First-principles data

With TASK, we obtain for an unsaturated bond on a Ge atom bonded to three other Ge atoms, close to the interface of Al2O3 on Ge(001) (d = 0.5 Å into Ge, interface 2: lower Ge(001)/Al2O3) (remark: one site in one model; one charge is only metastable; the same calculation in HSE06 failed its lab check on Si and SiC) a (+1/0) charge transition level above the Ge VBM of -0.52 eV.
With HISS, we obtain for the •Ge≡Ge3 defect near the GeO2/Ge(001) interface in model 2 (in the germanium, 2.3 Å away from interface 1) (remark: one site in one model; one charge is only metastable; the same calculation in HSE06 failed its lab check on Si and SiC) a (+1/0) charge transition level above the Ge VBM of -0.14 eV.
Calculations on a Ge dangling bond (backed by two Ge and one O) with P in place of the Ge near the interface of HfO2 on Ge(001) (d = 0.3 Å into Ge, interface 2: lower Ge(001)/HfO2) with HISS (remark: one site in one model; a metastable level in HSE06; includes a wider rearrangement of the stack; the same calculation in HSE06 missed its lab check) yield a (-1/-2) charge transition level above the Ge VBM of 0.69 eV.